bare, unpassivated (1̄11) surface of the monoclinic polymorph of HfO₂, C atom (in C4H10N; bonded to 3 H and C; one of 2 alike) of the adsorbed product of the step SiH2(NEt2)2 → SiH2(NEt2)* + NEt2*, surface coverage 0.76 nm⁻²
functional: r2SCAN on r2SCAN+rVV10 geometries
remark: the product may have lower forms
Bader charge of C (ground state): 0.03 e
Bader charge of C (with the core hole, counting its charge): -1.08 e
adsorbate's gain of Bader electrons with the core hole (which overstates the charge transfer): 0.17
range of the initial-state C 1s shifts over the like atoms (highest less lowest): 0.07 eV

4H-SiC [No. 186], B incorporated on the C sublattice adjacent to S incorporated on the C sublattice (BC–SC), 4H polytype, charge state -1, first C site: 4 Si neighbours at 1.88–1.90 Å, second C site: 4 Si neighbours at 1.89 Å
functional: r2SCAN meta-GGA
Bader charge of C (one atom 6.2 Å from the defect's centre): -2.77 e
Bader charge of C (one atom 6.6 Å from the defect's centre): -2.77 e

α-cristobalite SiO₂(101) surface with 2.4 OSi(CH3)3 and 2.4 OH groups per nm², surface C atom (bonded to 4 H; 0.7 Å above the adsorbate-free surface's top heavy atom) beside reacted atomic H (turned into CH4 (with CH3 from the slab, with no bond to the surface)), surface coverage 0.61 nm⁻²
functional: r2SCAN on r2SCAN+rVV10 geometries
remark: one of several forms of this termination; other products may be lower
Bader charge of C (ground state): -0.02 e
Bader charge of C (with the core hole, counting its charge): -1.16 e

OH-terminated Si(111) (one OH per surface Si atom), C atom (in C2H6In; bonded to 3 H and In; one of 2 alike) of reacted InMe3 (split into C2H7InO (with OH from the slab, with no bond to the surface) and CH3 (on Si)), surface coverage 0.87 nm⁻²
functional: r2SCAN on r2SCAN+rVV10 geometries
remark: an idealized termination; other products may be lower
Bader charge of C (ground state): -0.35 e
Bader charge of C (with the core hole, counting its charge): -1.20 e
adsorbate's gain of Bader electrons with the core hole (which overstates the charge transfer): 0.15
range of the initial-state C 1s shifts over the like atoms (highest less lowest): 0.09 eV